Computed values

| formula | space group | case | method | remark | Fermi contact hyperfine parameter a of ¹¹⁵In [MHz] | b(¹¹⁵In) (A∥ = a + 2b) [MHz] |
|---|---|---|---|---|---|---|
| c-In₂O₃ | - | Se substitutional on O (SeO), charge +1, spin 1/2, about C1 symmetry, nucleus: In with 5 O at 2.09 to 2.24 Å and 1 Se at 2.90 Å, 2.9 Å from the atom with the most spin | PBEsol on HSE06 geometries | this charge is never the stable one; the isotropic part lacks core polarization | 109 | 11.7 |
| ZnGaInO₄ | P2/m, No. 10 | W–F complex (W_In–Fᵢ), Ga and Zn ordered in rows, charge +1, spin 1/2, on the In site with 6 O at a mean 2.19 Å, about Cs symmetry, nucleus: In with 6 O at 2.12 to 2.32 Å, 3.32 Å from the atom with the most spin, mean of 2 alike | PBEsol on HSE06 geometries | sensitive to the k-mesh; rough, as it's sensitive to the k-mesh; the isotropic part lacks core polarization | 3.18 | 0.42 |